formula & space group & case & theory & conduction band minimum below the vacuum level [eV] \\
\hline
Cs2SnI6 & Fm-3m & (111) surface, 7.0 Å film & DFT (PBE) & 5.1 \\
SnSi$_{2}$Ge$_{3}$ & #44 & (010) slab, 18.2 Å slab, dangling bonds saturated with H & HSE06@PBE & 3.4 \\